Simulation summary

Compound & Symmetry & Case & Method & Remark & Result \\
\hline
Cu$_3$Pt & Imm2, #44 & - & WC & - & mean density of states in a window of roughly ±0.2 eV centred on E$_F$ 0.399 states/eV per atom; average v$_F$ 6.309 10⁵ m/s \\
ordered Ge$_{0.5}$Sn$_{2.5}$N$_4$ & Pm, #6 & - & PBE & - & cell volume per atom 16 A^3/atom \\
Hf2SnPtS8 & P2/m & - & PET-OMAD-S+D3(BJ) (machine-learned potential) & - & bulk modulus K 49 GPa \\
WRuSi & P$\bar{6}$2m, #189 & - & r2SCAN+rVV10 & doubtful: the average over energy may be far from the value at the Fermi level itself, and can even change the other way & mean density of states in a window of roughly ±0.2 eV centred on E$_F$ 0.915 states/eV per atom \\
Sc$_3$InO$_6$ & R3, #146 & - & MACE-MPA-0 (machine-learned potential) & - & arithmetic mean of the Voigt and Reuss shear moduli 76.41 GPa; modulus of elasticity (Hill average) 198.4 GPa; C$_{11}$ 282.0 GPa; C$_{12}$ 132.6 GPa; C$_{13}$ 101.9 GPa; C$_{33}$ 246.0 GPa \\
Sn$_2$HfGeAs$_4$ & Cm, #8 & - & PET-OMAD-S (machine-learned potential) & - & cell volume per atom 28 A^3/atom \\
ordered GeS$_{0.25}$Se$_{0.75}$ & Pmc2$_1$, #26 & uniaxially strained by -1% along [100] & LDA & - & CBM effective mass 0.23 m_0 \\
Ru2Ge3 & P-4c2 & +1.5% biaxial strain in the (001) plane, other dimensions held & SevenNet-0 (machine-learned potential) & - & ΔE vs. the undeformed cell 7.088 meV atom⁻¹; mean biaxial stress (tension positive) 4.632 GPa \\
LuSbP & C2 & on the lattice of LuSbAs & PBEsol & - & mean NN distance 2.748 Å; avg. 1NN shell distance (P site) 2.930 Å \\
Li$_2$HfWO$_6$ & R3, #146 & - & PBEsol & - & computed minimum direct energy gap 2.907 eV \\
KLiMn$_3$O$_6$ & C2, #5 & P = 12 GPa & HSEsol & - & magnetization M 0.3 μB per atom \\
gamma TiAl & - & - & MEAM (force field) & - & cell volume per atom 17 A^3/atom \\